First-principles data

| crystal | space group | case | functional | remark | result |
|---|---|---|---|---|---|
| Lu2WO6 | P212121 | interstitial W, in the growth that favours it most | r2SCAN with HSE06 band edges | further charges may be stable; From another starting structure this defect rearranged the whole cell, so a lower form exists, its energies are upper limits, and its levels may be wrong | formation energy in the 0 charge state with the Fermi level at the valence band maximum 4.32 eV |
| Bi2Te2S on WSe2 | - | - | r2SCAN+rVV10 with HSE06 band edges | - | conduction band discontinuity ΔEc (positive if higher in the top layer) -1.468 eV |
| LaAuSb | #156 | - | r2SCAN+rVV10 | - | zz component of the Au electric-field-gradient tensor in its principal axis system 9.04 ×10²¹ V/m²; EFG asymmetry parameter η at the Au site 0.00 |
| Ba₄Sr₃Ag | #123 | - | r²SCAN | - | volume per atom 54.3 A^3/atom |
| YCuS₂ | #19 | n-type carriers | HSE06+SOC | - | max. power factor/τ (Seebeck magnitude ≥ 100 μV/K, T = 600 K) 25 ×10¹⁰ W/(m K² s) |
| Sr₃B₆O₁₁F₂ | #4 | n-type carriers | r2SCAN+SOC | - | Seebeck coefficient at 600 K and a carrier concentration of 1e+21 cm⁻³ -39 μV/K |
| Mn₂Fe₃Zn | #123 | - | r2SCAN+SOC | - | orbital contribution to the Mn magnetic moment with spins oriented along the c axis 0.003 μB; orbital contribution to the Zn magnetic moment with spins oriented along the c axis -0.002 μB; manganese orbital moment m_orb for S ∥ a 0.008 μB; zinc orbital moment m_orb for S ∥ a -0.003 μB |
| BaSrAuGe₃ | #69 | - | r²SCAN | - | EFG asymmetry parameter η at the Sr site 0.10 |
| Cr3Ni13 | Amm2 | - | r²SCAN | - | heat of formation 0.04 eV atom⁻¹ |
| Rb₃LiOsO₄ | #15 | 189Os Mössbauer spectrum | r²SCAN | - | Os quadrupole coupling constant 19.89 mm/s; zz component of the Os electric-field-gradient tensor in its principal axis system 27.9 ×10²¹ V/m²; EFG asymmetry parameter η at the Os site 0.30 |
| BaLa₂ | #139 | - | r²SCAN | - | product of resistivity and electron mean free path along the least favourable axis 47.9 ×10⁻¹⁶ Ω m² |
| Cs₃(B₁₂H₁₂)Cl | #166 | temp. 300 K | r²SCAN | - | phonon frequency below which 50% of the heat is carried for a grain size of 100 nm 28 cm-1; phonon frequency below which 90% of the heat is carried for a grain size of 100 nm 59 cm-1 |
| Ce4C2I2Br3 | C2/m | - | r2SCAN+rVV10 | - | ΔE_hull 5 meV per atom |
| MnCoRuAl | #216 | - | r2SCAN+SOC | - | μ_orb of Al (spins ∥ [110]) -0.001 μB |
| Sc₃Ir₂Zn₃ | #189 | - | r²SCAN | - | zz component of the Ir electric-field-gradient tensor in its principal axis system 21.8 ×10²¹ V/m²; EFG asymmetry parameter η at the Ir site 0.00 |
| TmMoO₄F | #12 | Nb_Mo, at the chemical potential limit most favorable to the defect | r2SCAN with HSE06 band edges | further charges may be stable | midgap formation energy 1.90 eV |
| Ti₈Au₂C₃N₃ | #164 | - | r²SCAN | - | zz component of the Au electric-field-gradient tensor in its principal axis system -34.1 ×10²¹ V/m²; EFG asymmetry parameter η at the Au site 0.00; Au NQCC (absolute value) 451 MHz; highest-frequency Au NQR line 225 MHz |
| Ti₂Fe₂Ir₂ZnAl | #115 | - | r²SCAN | - | zz component of the Ir electric-field-gradient tensor in its principal axis system 2.88 ×10²¹ V/m²; EFG asymmetry parameter η at the Ir site 0.58; Ir NQCC (absolute value) 56.9 MHz; highest-frequency Ir NQR line 30.0 MHz |
| Na₂Po₅ | #12 | - | r2SCAN+rVV10 | - | luminous transmittance of a 10 nm thick film 29 % |
| Nb₂RhAu₂ | #71 | - | r²SCAN | - | zz component of the Au electric-field-gradient tensor in its principal axis system -7.68 ×10²¹ V/m²; EFG asymmetry parameter η at the Au site 0.51; Au NQCC (absolute value) 102 MHz; highest-frequency Au NQR line 52.9 MHz |
| LuAuSi | #187 | 197Au Mössbauer spectrum | r²SCAN | - | Au Mössbauer ΔEQ 1.51 mm/s; zz component of the Au electric-field-gradient tensor in its principal axis system 14.2 ×10²¹ V/m²; EFG asymmetry parameter η at the Au site 0.00 |
| BaLaCuSeS₂ | #63 | holes in the valence band | HSE06+SOC | - | max. power factor/τ (Seebeck magnitude ≥ 100 μV/K, T = 300 K) 7.3 ×10¹⁰ W/(m K² s) |
| Ca₂MgMoN₄ | #31 | - | r²SCAN | - | electron polaron effective mass 3.5 m_e |
| Mn6AlGe | P4/mmm | - | r2SCAN+SOC | - | orbital contribution to the Al magnetic moment with spins oriented along the c axis -0.002 μB; aluminum orbital moment m_orb for S ∥ a 0.001 μB |